| Crystal | Space group | Functional | Remark | Result |
|---|---|---|---|---|
| intermetallic V3Fe4 | I4/mmm | DFT (r2SCAN) | doubtful | density of states within about 0.2 eV of the Fermi level 0.454 states/eV per atom; spin polarisation near the Fermi level -3.01 %; largest spin moment on one atom 2.407 μB |
| Mg3Pt4Ga | P4/mmm | optB88-vdW+SOC | - | density of states within about 0.2 eV of the Fermi level 0.268 states/eV per atom |
| Mn5Rh | P4/mmm | optB86b-vdW | - | density of states within about 0.2 eV of the Fermi level 1.588 states/eV per atom; spin polarisation near the Fermi level -23.89 %; largest spin moment on one atom 3.465 μB |
| SrMg2InGe | I4mm | optB88-vdW | - | density of states within about 0.2 eV of the Fermi level 0.267 states/eV per atom |
| δ′-Ti2N | - | MS-PBEl | - | density of states within about 0.2 eV of the Fermi level 0.434 states/eV per atom |
| nickel boride (Ni5B2) | Cmmm | mBEEF | - | density of states within about 0.2 eV of the Fermi level 0.555 states/eV per atom; spin polarisation near the Fermi level -20.44 %; largest spin moment on one atom 0.795 μB |
| intermetallic Ta2Cu3 | P4/nmm | SCAN | - | density of states within about 0.2 eV of the Fermi level 0.701 states/eV per atom |
| vanadium nickel silicide (VNi3Si2) | P-6m2 | DFT (PBEsol) | - | density of states within about 0.2 eV of the Fermi level 0.769 states/eV per atom |